{"compound": "tetragonal strontium titanium trioxide", "system": "Al-on-Ti substitution, total spin moment of 1 μB in the 0 charge state and 0 μB in the -1 charge state", "method": "HISS", "remark": "one charge is never the lowest (negative U); depends on the cell's size; the host itself traps this carrier about as well; may include a distortion of the host itself; this method missed its lab check", "charge-state transition level (0/1−) referenced to the VBM [eV]": 0.75, "charge-state transition level (0/1−) under the CBM [eV]": 3.31}
{"compound": "ordered inverse spinel dizinc stannate", "space_group": "P4122", "system": "Li-on-Zn substitution, 4a site, CN = 6 (O), d_avg = 2.12 Å", "method": "r²SCAN with HSE06 band edges + a polaron self-interaction correction", "remark": "may be too deep; the host's gap may be too narrow; the carriers probably lie mostly on the host's atoms; this method missed its lab check", "charge-state transition level (0/1−) referenced to the VBM [eV]": 0.87, "charge-state transition level (0/1−) under the CBM [eV]": 2.40}
{"compound": "quartz (silicon(IV) oxide)", "space_group": "P3221", "system": "vacancy–vacancy complex (Va_O–Va_O), net magnetization 1 μB (q = +1), 0 μB (q = 0), metastable geometry for q = 0", "method": "HSE", "remark": "one charge is never the lowest (negative U)", "charge-state transition level (1+/0) referenced to the VBM [eV]": 5.19, "charge-state transition level (1+/0) under the CBM [eV]": 2.63}
{"compound": "Al7GaN8", "space_group": "Cm", "system": "Ir-on-Ga substitution, ordered alloy", "method": "r²SCAN with HSE06 band edges", "remark": "spin-orbit coupling matters here, and is left out; less sure for a partly filled d or f shell; a charge may not be stable; an unsure finite-size correction; the host's gap may be too narrow", "charge-state transition level (2−/3−) referenced to the VBM [eV]": 5.10, "charge-state transition level (2−/3−) under the CBM [eV]": 0.13}
{"compound": "rhodium interstitial in amorphous GeO2", "system": "lowest-energy site per supercell, averaged over supercells", "method": "DD-PBE0 on r²SCAN geometries", "remark": "not checked against measurements; a learned potential made the glass", "charge-state transition level (3+/2+) referenced to the VBM [eV]": 1.97, "charge-state transition level (0/1−) referenced to the VBM [eV]": 6.36}
{"compound": "monoclinic gallium sesquioxide", "system": "Zn–Si complex (Zn_Ga–Si_Ga), lowest formation energy configuration for each q", "method": "DD-r²SCAN", "remark": "not checked against measurements", "charge-state transition level (1+/0) referenced to the VBM [eV]": 1.44, "pressure coefficient of the energy separation from the VBM up to the (+1/0) level [meV/GPa]": -11, "d[E_C − ε(+1/0)]/dP [meV/GPa]": 56}
{"compound": "cubic diamond (carbon)", "system": "H–As complex (H_i–As_C), net magnetization 1 μB (q = +1), 0 μB (q = 0), metastable geometry for q = 0", "method": "HISS", "remark": "the pair isn't bound at some charges; this method missed its lab check", "charge-state transition level (1+/0) referenced to the VBM [eV]": 3.19, "charge-state transition level (1+/0) under the CBM [eV]": 2.83}
{"compound": "luzonite-type AlAs4Ga3", "system": "Si interstitial defect, ordered alloy", "method": "G₀W₀@r²SCAN + r²SCAN relaxation energies", "remark": "a charge may not be stable; a lower state may be missing; the guest may have taken a host atom's site; an unsure finite-size correction; not converged with the cell's size; not checked against measurements", "charge-state transition level (4+/2+) referenced to the VBM [eV]": 0.07}
{"compound": "corundum (aluminum(III) oxide)", "system": "Te-on-O substitution, total spin moment of 0 μB in the +4 charge state and 1 μB in the +3 charge state", "method": "DD-r²SCAN", "remark": "it has rearranged away from the named sites; one charge is never the lowest (negative U); an unsure charge correction", "charge-state transition level (4+/3+) referenced to the VBM [eV]": 4.42, "charge-state transition level (4+/3+) under the CBM [eV]": 5.73}
{"compound": "MgO2Zn", "space_group": "Pmc21", "system": "Ga-on-Mg substitution, ordered alloy", "method": "DD-RSH-CAM + a hydrogenic model with r²SCAN's band mass", "remark": "the host's gap may be too wide; this method missed its lab check", "charge-state transition level (1+/0) referenced to the VBM [eV]": 5.65, "charge-state transition level (1+/0) under the CBM [eV]": 0.08}
{"compound": "hafnium(IV) oxide", "space_group": "Pca21", "system": "O self-interstitial, total spin moment of 1 μB in the -1 charge state and 0 μB in the -2 charge state", "method": "r²SCAN", "remark": "one charge is never the lowest (negative U); this method missed its lab check", "charge-state transition level (1−/2−) referenced to the VBM [eV]": 1.17, "charge-state transition level (1−/2−) under the CBM [eV]": 3.77}
{"compound": "fluorite calcium difluoride", "system": "O-on-F substitution, total spin moment of 1 μB in the +2 charge state and 0 μB in the +1 charge state", "method": "HISS", "remark": "this method missed its lab check", "charge-state transition level (2+/1+) referenced to the VBM [eV]": 1.47, "charge-state transition level (2+/1+) under the CBM [eV]": 9.13}
{"compound": "Mn_Mo with adjacent adsorbed H in monolayer 2H-MoSe2 without substrate", "method": "r²SCAN+rVV10 with spin–orbit coupling", "remark": "the same atoms are lower as another defect; such values missed their lab check", "charge-state transition level (1+/0) referenced to the VBM [eV]": 0.24, "charge-state transition level (1+/0) under the CBM [eV]": 1.22, "(+1/0) charge transition level relative to the vacuum level [eV]": -5.24, "charge-state transition level (0/1−) referenced to the VBM [eV]": 1.02, "charge-state transition level (0/1−) under the CBM [eV]": 0.44, "(0/-1) charge transition level relative to the vacuum level [eV]": -4.46}
{"compound": "zinc blende ZnS", "space_group": "F-43m", "system": "vacancy–Cl complex (Va_S–Cl_S), lowest formation energy configuration for each q", "method": "HSE", "remark": "the pair may not be bound; not checked against measurements", "charge-state transition level (3+/1+) referenced to the VBM [eV]": 1.28}
{"compound": "cubic Sc2O3", "space_group": "Ia-3", "system": "Ir on Sc's site, on the 8a site with 6 O neighbours at a mean 2.12 Å", "method": "HSE", "remark": "spin-orbit coupling matters here, and is left out; less sure for a partly filled d or f shell; the host's gap may be too narrow", "charge-state transition level (3+/2+) referenced to the VBM [eV]": 0.70, "charge-state transition level (3+/2+) under the CBM [eV]": 5.01, "charge-state transition level (2+/1+) referenced to the VBM [eV]": 1.54, "charge-state transition level (2+/1+) under the CBM [eV]": 4.18, "charge-state transition level (1+/0) referenced to the VBM [eV]": 2.42, "charge-state transition level (1+/0) under the CBM [eV]": 3.29}
{"compound": "tritantalum pentanitride", "space_group": "Cmcm", "system": "K-on-Ta substitution, occupying 8f with 6 N neighbours at an average 2.09 Å", "method": "HSE", "charge-state transition level (4+/2+) referenced to the VBM [eV]": 0.35, "charge-state transition level (4+/2+) under the CBM [eV]": 1.92, "charge-state transition level (2+/2−) referenced to the VBM [eV]": 1.40, "charge-state transition level (2+/2−) under the CBM [eV]": 0.87, "charge-state transition level (2−/4−) referenced to the VBM [eV]": 1.95, "charge-state transition level (2−/4−) under the CBM [eV]": 0.32}
{"compound": "ferroelectric LiNbO3", "space_group": "R3c", "system": "Ir on Li's site", "method": "r²SCAN with HSE06 band edges", "remark": "spin-orbit coupling matters here, and is left out; less sure for a partly filled d or f shell; the host's gap is unsure", "charge-state transition level (4+/3+) referenced to the VBM [eV]": 1.88, "charge-state transition level (4+/3+) under the CBM [eV]": 3.15}
{"compound": "nickel interstitial in amorphous Zr2Al2O7", "system": "lowest-energy site per supercell, averaged over supercells", "method": "r²SCAN+rVV10 on r²SCAN geometries", "remark": "not checked against measurements; a learned potential made the glass; charge or spin leaves the guest in some cells", "charge-state transition level (1+/0) referenced to the VBM [eV]": 3.26, "charge-state transition level (0/1−) referenced to the VBM [eV]": 3.74}
{"compound": "Ga3AlP4", "space_group": "P-43m", "system": "Pt on Al's site, an ordered alloy", "method": "HSE", "remark": "spin-orbit coupling matters here, and is left out; less sure for a partly filled d or f shell; a lower state may be missing; a charge may not be stable", "charge-state transition level (1+/0) referenced to the VBM [eV]": 0.75, "charge-state transition level (1+/0) under the CBM [eV]": 1.54, "charge-state transition level (0/1−) referenced to the VBM [eV]": 0.91, "charge-state transition level (0/1−) under the CBM [eV]": 1.38}
{"compound": "hafnium(IV) silicate", "space_group": "I41/amd", "system": "Br-on-O substitution", "method": "DD-RSH-CAM", "remark": "this method missed its lab check", "charge-state transition level (1+/1−) referenced to the VBM [eV]": 6.17, "charge-state transition level (1+/1−) under the CBM [eV]": 2.73}
{"compound": "O adatom on a freestanding h-BN monolayer", "method": "HSE", "remark": "the carrier is lower when delocalised; such values missed their lab check", "charge-state transition level (1+/0) referenced to the VBM [eV]": -1.43, "(+1/0) charge transition level relative to the vacuum level [eV]": -7.99}
{"compound": "monoclinic zirconium(IV) oxide", "system": "Nb–La complex (Nb_Zr–La_Zr), lowest formation energy configuration for each q", "method": "HSE", "remark": "its two charges lie on unlike sites or axes; not checked against measurements", "charge-state transition level (0/1−) referenced to the VBM [eV]": 4.03, "pressure coefficient of the energy separation from the VBM up to the (0/-1) level [meV/GPa]": 4, "d[E_C − ε(0/-1)]/dP [meV/GPa]": -8}
{"compound": "zircon (ZrSiO4)", "system": "Ca-on-Si substitution", "method": "HSE", "remark": "the carriers may be the host's own; a charge may not be stable; the host's gap may be too narrow", "charge-state transition level (4+/3+) referenced to the VBM [eV]": 0.39, "charge-state transition level (4+/3+) under the CBM [eV]": 6.07}
{"compound": "diamond cubic elemental silicon", "space_group": "Fd-3m", "system": "Ga–Au complex (Ga_Si–Au_Si), total spin moment of 1 μB in the -1 charge state and 0 μB in the -2 charge state", "method": "HISS", "remark": "this method missed its lab check", "charge-state transition level (1−/2−) referenced to the VBM [eV]": 1.31, "charge-state transition level (1−/2−) under the CBM [eV]": 0.11}
{"compound": "cubic yttrium sesquioxide", "system": "Zr-on-Y substitution, Y sublattice position coordinated by 6 O atoms, mean separation 2.28 Å, total spin magnetization 1 μB (charge state 0), 0 μB (charge state -1), metastable state of the -1 defect", "method": "HSE", "remark": "the host itself traps this carrier about as well", "charge-state transition level (0/1−) referenced to the VBM [eV]": 5.42, "charge-state transition level (0/1−) under the CBM [eV]": 0.24}
{"compound": "rutile germanium(IV) oxide", "system": "Er-on-Ge substitution", "method": "HSE", "remark": "the host's gap may be too narrow; not checked against measurements; 4f levels left out", "charge-state transition level (0/1−) referenced to the VBM [eV]": 0.31, "charge-state transition level (0/1−) under the CBM [eV]": 3.46}
{"compound": "wurtzite GaN", "space_group": "P63mc", "system": "B on Ga's site next to interstitial Be, in its lowest form at each charge", "method": "r²SCAN", "remark": "not checked against measurements", "charge-state transition level (2+/0) referenced to the VBM [eV]": 2.29, "pressure coefficient of the energy separation from the VBM up to the (+2/0) level [meV/GPa]": 15, "d[E_C − ε(+2/0)]/dP [meV/GPa]": 20}
{"compound": "zinc-blende GaAs", "space_group": "F-43m", "system": "Sn on Ga's site next to a vacancy of Ga, net spin 1 μB at charge -1 and 0 μB at charge -2", "method": "DD-r²SCAN", "charge-state transition level (1−/2−) referenced to the VBM [eV]": 0.53, "charge-state transition level (1−/2−) under the CBM [eV]": 0.81}
{"compound": "Al4Sb3As", "space_group": "P-43m", "system": "Rh on Al's site, an ordered alloy", "method": "G₀W₀@r²SCAN + r²SCAN+rVV10 relaxation energies", "remark": "spin-orbit coupling matters here, and is left out; less sure for a partly filled d or f shell; a lower state may be missing; not converged with the cell's size; not checked against measurements", "charge-state transition level (1+/0) referenced to the VBM [eV]": 0.50, "charge-state transition level (0/1−) referenced to the VBM [eV]": 1.15}
{"compound": "MgSe2Zn", "space_group": "P-4m2", "system": "F-on-Se substitution, ordered alloy", "method": "G₀W₀@r²SCAN + r²SCAN+rVV10 relaxation energies", "remark": "the host's gap may be too narrow; not converged with the cell's size; not checked against measurements", "charge-state transition level (1+/1−) referenced to the VBM [eV]": 2.83}
{"compound": "α-molybdic anhydride", "space_group": "Pnma", "system": "Au-on-Mo substitution", "method": "HSE", "remark": "spin-orbit coupling matters here, and is left out; less sure for a partly filled d or f shell; the host's gap is unsure", "charge-state transition level (1+/0) referenced to the VBM [eV]": 1.06, "charge-state transition level (1+/0) under the CBM [eV]": 2.46, "charge-state transition level (0/3−) referenced to the VBM [eV]": 2.55, "charge-state transition level (0/3−) under the CBM [eV]": 0.97}
{"compound": "cobalt interstitial in amorphous TeO2", "system": "lowest-energy site per supercell, averaged over supercells", "method": "r²SCAN", "remark": "not checked against measurements; a learned potential made the glass; charge or spin leaves the guest in some cells", "charge-state transition level (0/1−) referenced to the VBM [eV]": 2.44}